Computed values

At the ωB97M-V/SMD//B3LYP-D4 level, the aqueous cleavage of the Y-O bond of Y(OH)F(H2O)-OY(OH)2(H2O) (a cluster model of Y2O3) by H3PO4 (3 further explicit waters, etchant at 1 mol/L, a path on which the metal first binds the new group) (remark: this method missed its lab check; the vibrations don't confirm a saddle; the metal has fewer neighbors than in many solids, so may react far more easily than its film; the metal may hold too few waters; ωB97M-V's barriers on metals are below measured ones; forms with a further bridge, which can be much lower, were left out) shows a gas-phase electronic energy component of the Gibbs free energy of activation at 25 °C of 94.2 kJ/mol, a continuum solvation contribution to the Gibbs energy of activation at 25 °C of -57.8 kJ/mol, a zero-point correction to the Gibbs free energy barrier at 25 °C of -4.7 kJ/mol, a thermal enthalpy contribution to ΔG‡ at 25 °C of 0.3 kJ/mol and a ΔG‡ − ΔH‡ at 25 °C (entropic term, −TΔS‡) of -0.9 kJ/mol.
At the r²SCAN+rVV10 level, the reaction O-H* + Hf(NMe2)4 → O-Hf(NMe2)3* + HNMe2 (Hf(NMe2)4 = tetrakis(dimethylamido)hafnium) at a full inhibitor layer of butylphosphonic acid (bound by BuPO3H2 + OH* → PC4H10O3* + H2O; 3.3 per nm²) on a-HfO₂ (6.7 OH/nm²) (1.19 nm² periodic slab model) (remark: not checked against measurements; one patch of a glass that a learned potential made) shows a reaction energy before product desorption, relative to the separated reactants of 1.17 eV and an overall energy change of reaction from isolated reactants to isolated products of 0.01 eV.
According to harmonic transition-state theory on rev-vdW-DF2, the reaction CH3C(O)2CHC(CH3)O* → CH3C(O)2CHC(CH2)O* + H* on Ru(10-11) (remark: this method missed its lab check on barriers) has a log10(k_1/s⁻¹), forward step, T = 200 °C of 11.3, a log10(k_1/s⁻¹), forward step, T = 300 °C of 11.6, a log10(k_1/s⁻¹), forward step, T = 400 °C of 11.9 and a log10 of the reverse rate coefficient in s⁻¹ per surface site at 300 °C, for unit coverages of the reacting species of 6.4.
At the LAK level, NaCu4Sb2 [R-3m] (r2SCAN structure) shows a Fermi velocity averaged over the Fermi surface of 8.46 ×10⁵ m/s.
At the scalar-relativistic r²SCAN level, a pair of neutral Sb and Pt atoms in vacuum (for the lowest-energy unrestricted determinant found) shows a number of spin-up minus spin-down electrons with the atoms 1 Å apart of 1, a number of spin-up minus spin-down electrons with the atoms 1.1 Å apart of 1, a number of spin-up minus spin-down electrons with the atoms 1.2 Å apart of 3, a number of spin-up minus spin-down electrons with the atoms 1.3 Å apart of 3, a number of spin-up minus spin-down electrons with the atoms 1.4 Å apart of 1 and a number of spin-up minus spin-down electrons with the atoms 1.5 Å apart of 1.
According to RPBE at r²SCAN's lattice, Sc incorporated on the Zr sublattice complexed with an interstitial H atom (Sc(Zr)–Hᵢ) in monoclinic ZrO₂ [No. 14] (charge state 0, C1 symmetry) has a length of the defect's H-O bond of 0.988 Å and a H···O distance from the defect H atom to the nearest acceptor it points toward of 1.847 Å.
At the r²SCAN+rVV10 level, the coincidence interface of Rh(111) with Al-terminated α-Al2O3(0001) (3:1 surface unit cells, twist angle 30°, in-plane strain in Al₂O₃ of -2.2% and -2.2%) (remark: the same calculation in r2SCAN missed its lab check; an idealized interface) shows a work of adhesion per unit area of 1.95 J/m^2.
At the transition-state theory with Eckart tunneling on r²SCAN-D4//ωB97X-D3(BJ) level, the vapor-phase conversion of BBr₃ and SiH₃N(CH₃)₂ into BBr₂N(CH₃)₂ and SiH₃Br by exchange of ligands (remark: not checked against measurements; overstated, as the saddle lies below the reactants) shows a log₁₀ of the rate coefficient in cm³ molecule⁻¹ s⁻¹ at 100 °C in the high-pressure limit of -12.5, a log₁₀ of the rate coefficient in cm³ molecule⁻¹ s⁻¹ at 200 °C in the high-pressure limit of -13.2, a log₁₀ of the rate coefficient in cm³ molecule⁻¹ s⁻¹ at 300 °C in the high-pressure limit of -13.7 and a log₁₀ of the rate coefficient in cm³ molecule⁻¹ s⁻¹ at 400 °C in the high-pressure limit of -14.0.